r2SCAN-D4//ωB97X-D3(BJ) gives the reaction of SiHCl3 with HN(CH3)2 to form SiHCl2N(CH3)2 and HCl in the gas phase a ΔrH(298 K) of 17.6 kJ mol⁻¹.
r2SCAN+rVV10 predicts that the etch step *TiCl2 + *Cl → TiCl3(g) (the Ti is an adatom, and takes Cl from the terrace) on Ti(0001) with 5.1 Cl per nm² on its terrace (1.19 nm² cell) (remark: not checked against measurements; r2SCAN+rVV10's magnetism here may be an artefact; the product is barely a minimum) has a ΔEr for forming the adsorbed products, before they desorb of 0.23 eV.